Simulation summary

O-site N dopant in a-In$_2$O$_3$, site: O, original bonds: In 2.12/2.12/2.18/2.25 Å, Fermi level: CBM, reference states: ½N$_2$ and ½O$_2$ by HSE06 (relaxed in HSE06) (remark: a learned potential made the glass; not checked against measurements, and a related check on crystals missed; one site in one model) → defect formation energy, q = +1 5.35 eV, defect formation energy, q = 0 5.09 eV, defect formation energy, q = -1 4.00 eV
an N vacancy near the interface of Si2N2O on Si(001), 2.6 Å into the amorphous Si2N2O from interface 2, at a site bonded to 3 Si by HSE06 (remark: one site in one model; the defect moves or rebonds away from this site; this method missed its lab check) → isotropic hyperfine coupling constant A$_{iso}$ of the 29Si nucleus with the most spin density, charge state 0 -852.6 MHz
substitutional boron on an tantalum site in a-Ta$_{50}$Si$_{20}$N$_{30}$, mean of the per-site values by r2SCAN (remark: not checked against measurements; a learned potential made the glass; sites were chosen for an easy hop of the host's atom) → hopping barrier to a neighbouring vacant Ta site 1.24 eV
gaseous IrO4⁻, triplet, anion of: iridium tetroxide by ωB97X-D3(BJ) → Hirshfeld charge on Ir 0.66 e, Hirshfeld net atomic charge on each oxygen -0.41 e, Ir Hirshfeld spin population 0.87, Hirshfeld spin population per O atom 0.28
zinc blende GaN with Li on 8.33% of the cation sites and Nb on 8.33% of the cation sites, stress-free, one quasi-random Ga40Li4Nb4N48 cell by r²SCAN+rVV10 → average volume per cation 23.12 Å³
RP Sr$_4$Zr$_3$O$_{10}$, fully optimized at 0 GPa by LDA (remark: not checked against measurements; the Ruddlesden-Popper cell can't hold tilts that may lower it) → energy relative to 3 perovskite SrZrO3 + 1 rock-salt SrO 134.5 meV per formula unit
α-aluminium oxide (R-3c), magnesium in an interstitial position, 1×10²⁰ cm⁻³ of defects in the +2 charge state, neglecting phonon-carrier scattering by HSE06 (partly with r²SCAN force constants) + T-matrix and Boltzmann transport (remark: the same calculation in r2SCAN missed its lab check on dopants that give free carriers; the defect's scattering is probably a little low) → 300 K lattice thermal conductivity k$_{⊥c}$ 30.4 W/(m K), phonon thermal conductivity parallel to the c-axis at room temperature 31.3 W/(m K)
a-Si$_3$N$_4$ with 4.3 NH$_2$/nm² and 4.3 NH/nm², reaction [C6H4S]H* + RuO4 → [C6H4S]ORuO2(OH)* at a full inhibitor layer of benzenethiol (bound by PhSH + NH2* → C6H5S* + NH3; 3.4 per nm²), slab cell with a surface area of 1.16 nm² by rev-vdW-DF2//r²SCAN+rVV10 (remark: not checked against measurements; its edge-sharing tetrahedra may be unusually reactive; one patch of a glass that a learned potential made; the slab has a lower form) → transition-state level, with the zero of energy at the separated reactants 0.40 eV, E$_a$ from the adsorbed state 0.70 eV, final-state energy with products adsorbed, relative to reactants at infinite separation -1.19 eV
gas-phase dissociative electron attachment e⁻ + GeCl2(NHMe2) → GeCl(NHMe2) + Cl⁻ by PBE0-D3(BJ)//ωB97X-D3(BJ) (remark: not checked against measurements) → reaction threshold energy from thermochemistry at 0 K 0.63 eV
Ca-substituted polar orthorhombic ZrO$_2$ with Ca on 3.12% of cation sites and 1.56% of the O sites vacant to compensate it, zero external stress, one Zr$_{31}$CaO$_{63}$ SQS supercell, one domain, index 1 for the long axis and 3 for the polar axis, pointing along P relative to fluorite by LDA (remark: not checked against measurements) → stiffness tensor element c$_{11}$ 384 GPa, stiffness tensor element c$_{22}$ 380 GPa, stiffness tensor element c$_{33}$ 371 GPa, stiffness tensor element c$_{23}$ 132 GPa, stiffness tensor element c$_{13}$ 131 GPa, stiffness tensor element c$_{12}$ 163 GPa
Y substituting for Zr at the 180° domain wall on (100) in ferroelectric orthorhombic (Pca2_1) ZrO$_2$, with the tetragonal pattern reversed and the polar layers in register, charge -1, defect at (0, 0, 0) of the non-polar parent's cell, one defect per 51 Å² of wall, wall moving with oxygen crossing the cation plane by r²SCAN on r²SCAN+rVV10 geometries (remark: not checked against measurements) → ΔE‡ for motion of the undefected domain wall, same area of wall 0.071 eV
Si(001)-(2×1), bare except at the reaction site, reaction BH2* → BH* + H* (decomposition of an adsorbed fragment; the group's H moves to a surface Si atom that is three or more bonds from its site, and its B atom bonds to a surface Si atom that is two bonds from its site) at neighbouring atoms of two dimers in one row (Si-BH2 and Si-H), lateral cell area of 2.36 nm² by rev-vdW-DF2//r²SCAN+rVV10 (remark: r2SCAN+rVV10 missed its lab check on barriers; a state with two lone dangling bonds may have a lower, spin-polarized form; the reference surface isn't in its lowest form; the surface rearranged as it relaxed) → activation energy 1.35 eV, reverse activation energy 1.96 eV
organosilicate glass (SiCOH) with CH3/Si = 1/3 (Si$_{30}$C$_{10}$O$_{55}$H$_{30}$ model), reaction Si-CH3 + HF → Si-F + CH4 of one molecule with one Si-CH3 bond, averaged over 3 representative bonds by PBE0-D3(BJ) on r²SCAN+rVV10 geometries (remark: barely checked against measurements; the glass is a bond-switching model; probably about 0.2 eV too low, to judge by coupled cluster on molecules) → E$_{TS}$ (vs. free gas + empty glass) 1.56 eV, E$_{TS}$ − E(lowest state of the molecule beside the bond) 2.01 eV
Y$_2$O$_3$(111) (bixbyite, clean surface), surface O atom (bonded to 3 Y, and to Mo of the adsorbate; 0.1 Å below the adsorbate-free surface's top heavy atom; one of 2 alike) beside reacted MoO2Cl2 (split into ClMoO2 (on O and Y) and Cl (on Y)), at a coverage of 0.52/nm² by r²SCAN+rVV10 (remark: other products may be lower) → min. O-Y bond distance 2.32 Å, longest O–Y bond length 2.72 Å, length of the O-Mo bond to the adsorbed species 2.00 Å
SiH$_3$⁺ + Te⁻ ion-pair channel in gas-phase electron–Te(SiH$_3$) collisions by CCSD(T)//ωB97X-D3(BJ) (remark: not checked against measurements) → reaction threshold energy from thermochemistry at 0 K 8.80 eV
anatase titanium(IV) oxide, aluminum substitutional on titanium, charge +1, spin 1, about Cs symmetry, nucleus: O with 3 Ti at 1.91 to 2.00 Å, 2.73 Å from the atom with the most spin, mean of 2 alike by HSE06 (remark: a lower, rearranged state exists; the sign means little, as η is near 1) → electric quadrupole interaction constant eQV_zz/h of O-17 -1.12 MHz, EFG asymmetry (V$_{xx}$ − V$_{yy}$)/V$_{zz}$ 0.97